With RPBE, we obtain for grain-boundary diffusion of N in the bcc Mo Σ13 (431)[$\bar{1}$11] symmetric tilt boundary (remark: the same calculation in r2SCAN missed its lab check) an energy difference between substitutional N and the most stable state of N there of 0.61 eV and an interstitial N energy relative to the most stable N site there of 0.00 eV.